Computed values

[PBE0-D4//rev-vdW-DF2] solid Fe(C17H23)2 (C17H23 has SMILES Cc1ccc(C)[c-]2c(C(C)C)cc(C(C)C)c12), molecular solid crystallizing in P-1, primitive cell containing 4 formula units (remark: the same calculation in rev-vdW-DF2 missed its lab check on differences between like compounds): sublimation energy excluding zero-point and thermal contributions = 126.4 kJ/mol, subl. enthalpy (298 K, ΔE_static − 2RT approximation) = 121.4 kJ/mol, ΔE_disp (D4 part of the static sublimation energy) = 154.2 kJ/mol
[r2SCAN+rVV10//rev-vdW-DF2] solid Co(C15H23Si2)(cod) (C15H23Si2 has SMILES C[Si](C)(C)c1cc([Si](C)(C)C)[c-]2ccccc12), molecular solid crystallizing in P21/c, primitive cell containing 4 formula units (remark: the same calculation in rev-vdW-DF2 missed its lab check on differences between like compounds): sublimation energy excluding zero-point and thermal contributions = 140.8 kJ/mol, subl. enthalpy (298 K, ΔE_static − 2RT approximation) = 135.8 kJ/mol
[PBE0-D4//rev-vdW-DF2] solid Os(C11H16)(acac)2 (C11H16 has SMILES CC1=CCC2CC1CC=C2C), molecular crystal, space group C2/c, 4 formula units per primitive cell, hypothetical packing copied from the Ru analogue (remark: the same calculation in rev-vdW-DF2 missed its lab check on differences between like compounds): sublimation energy excluding zero-point and thermal contributions = 110.9 kJ/mol, subl. enthalpy (298 K, ΔE_static − 2RT approximation) = 106.0 kJ/mol, ΔE_disp (D4 part of the static sublimation energy) = 133.8 kJ/mol
[PBE0-D4//rev-vdW-DF2] solid Re(C6H5O)(CO)3 (C6H5O has SMILES [O-]C=C1C=CC=C1), molecular solid crystallizing in P21/c, primitive cell containing 4 formula units (remark: the same calculation in rev-vdW-DF2 missed its lab check on differences between like compounds): sublimation energy excluding zero-point and thermal contributions = 103.9 kJ/mol, enthalpy of sublimation at 298 K = 97.9 kJ/mol, ΔE_disp (D4 part of the static sublimation energy) = 89.1 kJ/mol
[rev-vdW-DF2] sublimation 1/4 Zn4(C4H10NO)4(Me)4(s) → ZnC5H13NO(g) (C4H10NO has SMILES CCN([O-])CC), molecular solid crystallizing in P21/c, primitive cell containing 4 formula units (remark: this method missed its lab check on differences between like compounds; this functional's sublimation energies depend on the pseudopotentials): sublimation energy excluding zero-point and thermal contributions = 134.8 kJ/mol, subl. enthalpy (298 K, ΔE_static − 2RT approximation) = 129.8 kJ/mol
[rev-vdW-DF2] solid Ti(C15H39N4Si3)(Me) (C15H39N4Si3 has SMILES C[Si](C)(C)[N-]CCN(CC[N-][Si](C)(C)C)CC[N-][Si](C)(C)C), molecular crystal, space group Pbca, 8 formula units per primitive cell, hypothetical packing copied from the Zr analogue (remark: this method missed its lab check on differences between like compounds; this functional's sublimation energies depend on the pseudopotentials): sublimation energy excluding zero-point and thermal contributions = 122.1 kJ/mol, subl. enthalpy (298 K, ΔE_static − 2RT approximation) = 117.1 kJ/mol, static sublimation energy without molecular relaxation = 127.7 kJ/mol, monomer relaxation energy E(optimized) − E(crystal geometry) = -5.7 kJ/mol
[PBE0-D4//rev-vdW-DF2] solid Lu(bipy)(C6H9O2)3 (C6H9O2 has SMILES CCC(=O)C=C(C)[O-]), molecular crystal, space group P21/c, Z = 4 in the primitive cell, hypothetical structure based on the Er analogue (remark: the same calculation in rev-vdW-DF2 missed its lab check on differences between like compounds): sublimation energy excluding zero-point and thermal contributions = 189.3 kJ/mol, subl. enthalpy (298 K, ΔE_static − 2RT approximation) = 184.4 kJ/mol, ΔE_disp (D4 part of the static sublimation energy) = 193.1 kJ/mol
[PBE0-D4//rev-vdW-DF2] solid V(C11H21Si2)2 (C11H21Si2 has SMILES C[Si](C)(C)c1cc[c-]([Si](C)(C)C)c1), molecular solid crystallizing in C2/c, primitive cell containing 2 formula units (remark: the same calculation in rev-vdW-DF2 missed its lab check on differences between like compounds): sublimation energy excluding zero-point and thermal contributions = 118.6 kJ/mol, enthalpy of sublimation at 298 K = 114.7 kJ/mol, ΔE_disp (D4 part of the static sublimation energy) = 146.1 kJ/mol
[rev-vdW-DF2] solid-phase OsF₆, crystal of discrete molecules packed in Pnma, primitive cell of 4 f.u. (remark: this method missed its lab check on differences between like compounds; the crystal's electronic state is unsure; a free molecule's electronic state is unsure; this functional's sublimation energies depend on the pseudopotentials): sublimation energy excluding zero-point and thermal contributions = 47.2 kJ/mol, enthalpy of sublimation at 298 K = 41.4 kJ/mol, static sublimation energy without molecular relaxation = 47.2 kJ/mol, monomer relaxation energy E(optimized) − E(crystal geometry) = 0.0 kJ/mol
[r2SCAN-D4//rev-vdW-DF2] sublimation Al2(C7H16NO)2(tBu)4(s) → Al2(C7H16NO)2(tBu)4(g) (C7H16NO has SMILES CC(C)(C)NCCC[O-]), C2/c molecular crystal, 4 f.u. per primitive unit cell, hypothetical packing using the Ga analogue as template, disorder reduced to one ordered configuration (remark: the same calculation in rev-vdW-DF2 missed its lab check on differences between like compounds): sublimation energy excluding zero-point and thermal contributions = 163.3 kJ/mol, subl. enthalpy (298 K, ΔE_static − 2RT approximation) = 158.3 kJ/mol, ΔE_disp (D4 part of the static sublimation energy) = 115.6 kJ/mol
[rev-vdW-DF2] solid Cr(C5Me5)(C6H10)(NO) (C6H10 has SMILES C=C(C)C(=C)C), molecular solid crystallizing in P21/c, primitive cell containing 4 formula units (remark: this method missed its lab check on differences between like compounds; this functional's sublimation energies depend on the pseudopotentials): sublimation energy excluding zero-point and thermal contributions = 111.1 kJ/mol, subl. enthalpy (298 K, ΔE_static − 2RT approximation) = 106.2 kJ/mol, static sublimation energy without molecular relaxation = 114.1 kJ/mol, monomer relaxation energy E(optimized) − E(crystal geometry) = -3.0 kJ/mol
[PBE0-D4//rev-vdW-DF2] solid Re(C12H21N2)O3 (C12H21N2 has SMILES Cc1c(C(C)(C)C)n[n-]c1C(C)(C)C), molecular solid crystallizing in P21/c, primitive cell containing 4 formula units (remark: the same calculation in rev-vdW-DF2 missed its lab check on differences between like compounds): sublimation energy excluding zero-point and thermal contributions = 119.1 kJ/mol, subl. enthalpy (298 K, ΔE_static − 2RT approximation) = 114.1 kJ/mol, ΔE_disp (D4 part of the static sublimation energy) = 114.0 kJ/mol